Computed values

r2SCAN meta-GGA run on Al5P2Sb3 (space group Imm2), (100) surface, 4.2 Å film finished: conduction band minimum below the vacuum level = 3.67 eV
DFT (PBEsol) run on (110)-oriented Ir₃CuAl₄ surface (space group P4/mmm), 8.4 Å film finished: surface energy σ = 1.95 J/m^2
r2SCAN meta-GGA run on K4MgCdSn2 (space group P-6m2), Ba substituting for K (next to 4 K, 3 Mg and 4 Sn), 1 in 16 (remark: doubtful) finished: substitution energy E_sub = -0.56 eV
HSE06 hybrid DFT run on (110)-oriented Pt₂Pd₃Cu surface (space group P4/mmm), 3.9 Å film finished: E_vac − E_F = 5.23 eV